Simulation summary

compound & space group & system & functional & volume [Å³/atom] \\
\hline
Nb2SiC & P63/mmc & - & GGA-PBEsol & 13.6 \\
tetragonal TaNbCo & P4/nbm & superlattice, 2/2 stacking & GGA-PBEsol & 15.1 \\
monoclinic TaAlSi & P2_1/m & superlattice, 4/4 stacking & PET-OMat-S (machine-learned potential) & 15.7 \\
monoclinic AuSF & C2/m & - & rVV10 & 19.1 \\